r²SCAN+rVV10 gives a single Sb adatom at an A step (with a square microfacet) of Hf(0001) (remark: not checked against measurements; the program warned about an electronic state; the slab's magnetism may be an artefact) an adatom adsorption energy at the lower step edge, referenced to the isolated atom (negative if bound) of -5.249 eV.

DFT-PBEsol gives a single In atom adsorbed at the B step edge (triangular microfacet) of Pt(111) (remark: the same calculation in r2SCAN+rVV10 missed its lab check on metal adatoms) an adatom adsorption energy at the lower step edge, referenced to the isolated atom (negative if bound) of -4.647 eV.

DFT-PBEsol predicts that a single Zr adatom at a close-packed step on vicinal Mo(110) (remark: the same calculation in r2SCAN+rVV10 missed its lab check on metal adatoms) has an adatom adsorption energy at the lower step edge, referenced to the isolated atom (negative if bound) of -7.680 eV.

DFT-PBEsol gives a single Ni atom adsorbed at the B step edge (triangular microfacet) of Ag(111) (remark: the same calculation in r2SCAN+rVV10 missed its lab check on metal adatoms) an adatom adsorption energy at the lower step edge, referenced to the isolated atom (negative if bound) of -3.894 eV.

DFT-PBEsol predicts that a single Co adatom at an A step (with a square microfacet) of Rh(111) (remark: the same calculation in r2SCAN+rVV10 missed its lab check on metal adatoms) has an adatom adsorption energy at the lower step edge, referenced to the isolated atom (negative if bound) of -5.456 eV.

DFT-PBEsol gives a single Au adatom at an A step (with a square microfacet) of Mg(0001) (remark: the same calculation in r2SCAN+rVV10 missed its lab check on metal adatoms; the adatom is metastable, as it's lower once it enters or rearranges the surface) an adatom adsorption energy at the lower step edge, referenced to the isolated atom (negative if bound) of -4.553 eV.

DFT-PBEsol gives an isolated Pd adatom at the A-type step (square microfacet) of Cu(111) (remark: the same calculation in r2SCAN+rVV10 missed its lab check on metal adatoms) an adatom adsorption energy at the lower step edge, referenced to the isolated atom (negative if bound) of -4.412 eV.

RPBE gives a single Sn adatom at an A step (with a square microfacet) of Ni(111) (remark: the same calculation in r2SCAN+rVV10 missed its lab check on metal adatoms) an adatom adsorption energy at the lower step edge, referenced to the isolated atom (negative if bound) of -4.331 eV.

r²SCAN+rVV10 predicts that a single Mo adatom at a close-packed step on vicinal Nb(110) (remark: this method missed its lab check on metal adatoms; the adatom is metastable, as it's lower once it enters or rearranges the surface; the slab's magnetism may be an artefact) has an adatom adsorption energy at the lower step edge, referenced to the isolated atom (negative if bound) of -5.261 eV.

r²SCAN+rVV10 predicts that a single Al adatom at an A-type step on Al(111) with 50% Bi in the edge row, at every other site (remark: this method missed its lab check on metal adatoms; the adatom is metastable, as it's lower once it enters or rearranges the surface; the added element's arrangement is assumed) has an adatom adsorption energy at the lower step edge, referenced to the isolated atom (negative if bound) of -3.356 eV.

r²SCAN+rVV10 gives an isolated Ta adatom at the A-type step (square microfacet) of Re(0001) (remark: this method missed its lab check on metal adatoms) an adatom adsorption energy at the lower step edge, referenced to the isolated atom (negative if bound) of -8.714 eV.

DFT-PBEsol predicts that a single Cu atom adsorbed at the B step edge (triangular microfacet) of Zr(0001) (remark: the same calculation in r2SCAN+rVV10 missed its lab check on metal adatoms) has an adatom adsorption energy at the lower step edge, referenced to the isolated atom (negative if bound) of -4.245 eV.

r²SCAN+rVV10 predicts that a single Ir adatom at a B-type step on Ir(111) with 50% Co in the edge row, at every other site (remark: this method missed its lab check on metal adatoms; the adatom is metastable, as it's lower once it enters or rearranges the surface; the added element's arrangement is assumed) has an adatom adsorption energy at the lower step edge, referenced to the isolated atom (negative if bound) of -6.446 eV.

r²SCAN+rVV10 predicts that a single Hf adatom at an A step (with a square microfacet) of Co(0001) (remark: this method missed its lab check on metal adatoms) has an adatom adsorption energy at the lower step edge, referenced to the isolated atom (negative if bound) of -7.002 eV.

DFT-PBEsol gives a single Ag adatom at a close-packed step on vicinal Ta(110) (remark: the same calculation in r2SCAN+rVV10 missed its lab check on metal adatoms) an adatom adsorption energy at the lower step edge, referenced to the isolated atom (negative if bound) of -3.629 eV.

r²SCAN+rVV10 predicts that an isolated Bi adatom at the A-type step (square microfacet) of Ru(0001) (remark: this method missed its lab check on metal adatoms; the slab's magnetism may be an artefact) has an adatom adsorption energy at the lower step edge, referenced to the isolated atom (negative if bound) of -5.228 eV.

r²SCAN+rVV10 gives a single Mg adatom at a close-packed step on vicinal Au(100) (remark: this method missed its lab check on metal adatoms) an adatom adsorption energy at the lower step edge, referenced to the isolated atom (negative if bound) of -3.110 eV.